## BAs (F-43m) with Cd on 1.56% of the B sites (5.7×10²⁰ cm⁻³), periodic array of neutral dopants, at the undoped r2SCAN lattice, no spin-orbit coupling
HSE06 on r2SCAN geometries results
remark: not checked against measurements; its carriers are neither clearly free nor bound; the valence band edge is ill-defined
shift on doping of the lowest level into which the valence band edge splits: -0.427 eV
spectral weight of the lowest level into which the valence band edge splits: 36 %
shift on doping of the second-lowest level into which the valence band edge splits: 0.325 eV
spectral weight of the second-lowest level into which the valence band edge splits: 62 %

## (101) surface of α-cristobalite (SiO2) with 4.9 F nm⁻², one impact of a neutral 50 eV Ar atom, impinging along the normal, aimed 0.1 Å from the highest Si, with the line 0.72 Å from an F atom 1.3 Å over the top and 0.10 Å from an Si atom 0.1 Å under the top, surface at 0 K, depths below the host's highest atom (above it negative)
r2SCAN molecular dynamics results
remark: one trajectory, not a mean
kinetic energy of the slab (at 209.9 fs): 16.13 eV

## (OH + H)/Ge(100)-(2×1) with one pair on every dimer and all pairs oriented alike along the row, band of the skeletal bend at Mo bonded to Cl and three O (the higher in wavenumber of 2 such; one mode per cell) at the reacting site after the step O-H* + MoO2Cl2 → O-MoO2Cl* + HCl, in-plane cell area of 1.3 nm²
r2SCAN+rVV10 results
remark: not checked against measurements; the product may have lower forms
infrared intensity (per cell, field normal to the surface): 2.1 km/mol

## bare 2×2-reconstructed Si(111) containing adatoms and rest atoms, following fluorine adsorption to 5.2 × 10¹⁴ cm⁻², reaction HF(g) → F(surface) + 1/2 H2(g), surface area of 1.53 nm² per cell
r2SCAN+rVV10 results
remark: this method missed its lab check on metals; a rebuilt layer, which a real surface needn't reach
mean reaction energy (from zero up to this coverage): -1.97 eV

## Ru (elemental ruthenium) (#194), atomic phosphorus adsorbed on the (0001) surface, unreconstructed vicinal (01-19), ⟨terrace width⟩ = 10.5 Å, A-B alternating steps, B step close-packed with triangular microfacet, linear density one P per 8.1 Å of step, P at the step with 1, 2 and 2 Ru neighbours at the step foot, terrace and step edge respectively
r2SCAN+rVV10 on rescaled PBEsol geometries results
remark: not checked against measurements
energy relative to its best terrace site: -0.37 eV

## reaction SiH2I2* → SiHI2* + H* on Si-terminated IrSi(011) (axes b < a < c) precovered with 4.4 PF3 per nm², in-plane cell area 1.57 nm²
RPBE//rev-vdW-DF2 results
remark: not checked against measurements; an adsorbed state may be short-lived
reaction energy (each species adsorbed separately): 1.42 eV

## amorphous In-Ga-Zn-O (In:Ga:Zn = 1:4:1), O atom (bonded to 3 Ga; 3.68 Å from the defect) at an O vacancy (charge +2; the missing O was bonded to 3 Ga; nearest metals Ga at 1.7 Å, Ga at 2.3 Å, Ga at 2.3 Å, Ga at 3.4 Å and Ga at 3.6 Å)
HSE06 on r2SCAN geometries results
remark: such values missed their lab check; a learned potential made the glass
quadrupole coupling C_Q of ¹⁷O: 3.85 MHz

## Ca2Pt2Cd (#71)
r2SCAN + Boltzmann transport results
remark: this method missed its lab check
electron mean free path at 295 K, as ρλ over the phonon-limited resistivity (along a): 13.1 nm
electron mean free path at 295 K, as ρλ over the phonon-limited resistivity (along b): 13.4 nm
electron mean free path at 295 K, as ρλ over the phonon-limited resistivity (along c): 15.3 nm
current-weighted electron mean free path at 295 K (along a): 14.1 nm
current-weighted electron mean free path at 295 K (along b): 14.4 nm
current-weighted electron mean free path at 295 K (along c): 16.6 nm